Computed values

Within r²SCAN, LaNi5Ge2 in Immm is found to have a hyperbolic bandwidth of 0.00 eV and a ⟨ε2^inter⟩ (800–2500 nm) of 45.
Within r²SCAN+rVV10, K3YU2S6 in C2/m, #12 is found to have a per-atom electron population of the occupied K(3p) states of 6.0, an occupied K 3p band center relative to the Fermi level of -15.17 eV, a per-atom electron population of the occupied Y(4d) states of 1.7, a per-atom electron population of the occupied U(6d) states of 2.0, a per-atom electron population of the occupied U(5f) states of 3.1 and an occupied U 5f band center relative to the Fermi level of -0.52 eV.